When monoclinic Sr2InGaO5 (space group No. 14) is calculated with DFT-r2SCAN, the volumetric mass density is 5.65 g/cm³ and the E_coh per atom is 5.05 eV/atom.